DFT results

At the HSE12s level, Hg substituting for Au in Pd3Au2In2 (R-3m) (1 in 8) shows an electronic DOS in a window of about ±0.4 eV centered on the Fermi energy of 0.274 states/eV per atom.

At the r²SCAN level, hexagonal Sc2TeSe (P6_3/mmc, no. 194) shows an electronic DOS in a window of about ±0.4 eV centered on the Fermi energy of 0.470 states/eV per atom.

At the r²SCAN level, a neutral Cu-on-Al antisite defect (next to 4 Al and 8 Cu) in triclinic Cu7GaAl4 (P-1, no. 2) (24-atom cell) shows an electronic DOS in a window of about ±0.4 eV centered on the Fermi energy of 0.223 states/eV per atom.

At the BEEF-vdW level, a neutral Co vacancy in Hf2V3Co (R-3m) (24-atom cell) (remark: doubtful: the average over energy may be far from the value at the Fermi level itself, and can even change the other way) shows an electronic DOS in a window of about ±0.4 eV centered on the Fermi energy of 1.284 states/eV per atom.

According to mBEEF, a neutral missing Ir atom in cubic VIrCoGa (F-43m, no. 216) (32-atom cell) has an electronic DOS in a window of about ±0.4 eV centered on the Fermi energy of 0.483 states/eV per atom, a spin polarization around the Fermi energy of 61.04 %, a net magnetic moment of the simulation cell (spin only) of 13.01 μ_B and a maximum site-projected spin moment of 1.617 μ_B.

At the HSE level, orthorhombic Ta5B2P (Fmmm, no. 69) shows an electronic DOS in a window of about ±0.4 eV centered on the Fermi energy of 0.165 states/eV per atom.

At the r²SCAN level, Hf on the Zr site in monoclinic ZrTiAu6 (C2/m, no. 12) (1 in 4) shows an electronic DOS in a window of about ±0.4 eV centered on the Fermi energy of 0.589 states/eV per atom.

At the GGA-PBEsol level, a neutral missing Pt atom (site 2 of 4) in tetragonal Ca2Pt7GaSi3 (I-4m2, no. 119) (26-atom cell) shows an electronic DOS in a window of about ±0.4 eV centered on the Fermi energy of 0.290 states/eV per atom.